ZnBe4S2Se3 in I-4m2, tetragonal by SevenNet-l3i5 (machine-learned potential) (remark: without LO-TO splitting) -> top optical phonon 597 cm⁻¹
LaPdCuLi in R3m, rhombohedral by HISS+SOC -> volume 21 Å³ per atom
Sn2STe in Amm2, orthorhombic by HSE06 -> theoretical smallest direct gap 0.752 eV
SrZnGe2O6 in R-3, rhombohedral by HSE06 -> theoretical band gap 4.8 eV
Nb5Ag3 in Cmm2, orthorhombic by r²SCAN -> energy of formation 0.1 eV per atom
Ga2InPAs2 in P3m1, trigonal, +3% biaxial strain in the (0001) plane by BLYP (remark: doubtful: the gap is so narrow that the bands may be crossed or inverted) -> theoretical band gap 0.1 eV
CrCoCuIn in P4/nmm, tetragonal by r²SCAN (remark: doubtful: it includes the strain energy of another functional's geometry) -> energy of formation 0.2 eV per atom
ZrTi2Nb6 in C2/m by r²SCAN -> density of states within about 0.2 eV of the Fermi level 1.555 states/eV per atom, shear modulus (Hill average) 26.00 GPa, Young's modulus (Hill average) 73.56 GPa, Poisson's ratio (Hill average) 0.415, longitudinal speed of sound in a polycrystal 4.879 km/s, transverse speed of sound in a polycrystal 1.862 km/s
CaH4O2Br2 in C2/m, monoclinic by DD-RSH-CAM -> theoretical smallest direct gap 8.359 eV
TiNi4Cu in F-43m, cubic, at 10 GPa by EAM (force field) -> volume 12 Å³ per atom
anatase TiO2 in I41/amd, tetragonal by r²SCAN -> density 3.858 g/cm³, mean distance to the nearest neighbour 1.937 Å, lattice constant a 3.786 Å, lattice constant c 9.591 Å, shortest distance from Ti to another atom 1.937 Å [experimental value: density 3.79 g/cm³ (anatase, single crystal), a = 3.782, c = 9.502 Å (anatase)]
FeC4O4 in Ibam, orthorhombic by CAM-B3LYP -> theoretical band gap 6.1 eV
Ag9Al5Cd in R3, rhombohedral by PBEsol -> volume 18 Å³ per atom
LaSH in P-6m2, hexagonal, at 3 GPa by PBEsol -> mean electron mass 0.36 electron masses
GaAl3P3As in R3m, rhombohedral by TASK -> theoretical band gap 2.2 eV
Ta2NbWSe8 in Pmm2, orthorhombic by PBEsol (remark: doubtful: it includes the strain energy of another functional's geometry) -> energy of formation -0.7 eV per atom